DFT results

According to LAK on r2SCAN geometries, an O atom (bonded to 2 In and 2 Ga; 3.66 Å from the defect) at an O vacancy holding one H (charge +1; as H on metal; the missing O was bonded to 1 In, 1 Ga and 1 Zn; nearest metals Ga at 1.8 Å, In at 2.1 Å, Zn at 2.3 Å, Ga at 3.1 Å and In at 3.7 Å) in a-InGaZnO (In:Ga:Zn = 3:2:1) (remark: such values missed their lab check; a learned potential made the glass) has a quadrupole coupling C_Q of ¹⁷O of 2.66 MHz.
According to DFT-r2SCAN, an O atom (bonded to 2 In and 1 Ga at 1.87 to 2.14 Å) (the higher in coupling of 2 such) in amorphous indium gallium oxide with an atomic In:Ga ratio of 2:1 (defect-free quenched configuration #8) (remark: such values missed their lab check; a learned potential made the glass) has a quadrupole coupling C_Q of ¹⁷O of 3.92 MHz and a field-gradient asymmetry η of 0.63.
According to HSE06 on r2SCAN geometries, an O atom (bonded to 2 Ga and 1 Zn; 2.85 Å from the defect) at an O vacancy holding two H (charge +2; as one H on metal and a hydroxyl; the missing O was bonded to 1 In, 1 Ga and 1 Zn; nearest metals Zn at 1.9 Å, Ga at 2.1 Å, In at 2.9 Å, Ga at 3.3 Å and Ga at 3.3 Å) in a-InGaZnO (In:Ga:Zn = 1:2:1) (remark: such values missed their lab check; a learned potential made the glass) has a quadrupole coupling C_Q of ¹⁷O of 4.94 MHz.
According to HSE06 on r2SCAN geometries, an O atom (bonded to 3 In and 1 Ga at 1.87 to 2.23 Å) in a-InGaZnO (In:Ga:Zn = 2:1:3) (defect-free quenched configuration #3) (remark: such values missed their lab check; a learned potential made the glass) has a quadrupole coupling C_Q of ¹⁷O of 3.56 MHz.